First-principles data

Task: estimate the DFT-r2SCAN result for CaCuN in Pnma.
Answer: cell volume per atom 14.6 Å3/atom

Task: estimate the DFT-PBE result for Ni2Pt3ZnH2 in P4/mmm.
Answer: cell volume per atom 10.9 Å3/atom